Crystal  Case  Theory  Remark  Result
pristine Mo(110)  Ni atom (in C10H9Ni; bonded to 4 C, and to 4 Mo of the surface) of reacted NiCp2 (split into C10H9Ni (on Mo) and H (on Mo)), coverage 0.89 × 10¹⁴ cm⁻²  r2SCAN+rVV10  other products may be lower  minimum bond distance r$_{min}$(Ni–C) 1.99 Å; max. Ni-C bond distance 2.09 Å; minimum Ni–Mo bond distance to the substrate 2.40 Å; maximum bond length r$_{max}$(Ni–Mo_surf) 2.78 Å; vertical distance above the highest heavy atom of the adsorbate-free surface 1.8 Å
bare NiSi(010), in the setting Pnma, whose b is the shortest axis  Ni atom (bonded to 4 C, and to Si and 2 Ni of the surface) of intact adsorbed Ni(CO)4, coverage 0.89 per nm²  r2SCAN+rVV10  the thin slab distorts; the surface is metastable, as it has a lower form; partly dissociated, with a bond stretched by over 18%; at best metastable, as a reacted form is lower  minimum bond distance r$_{min}$(Ni–C) 1.77 Å; max. Ni-C bond distance 2.13 Å; nickel–silicon bond distance to the surface 2.43 Å; shortest bond length Ni-Ni (to the surface) 2.44 Å; longest bond length Ni-Ni (to the surface) 2.52 Å; vertical distance above the highest heavy atom of the adsorbate-free surface 2.2 Å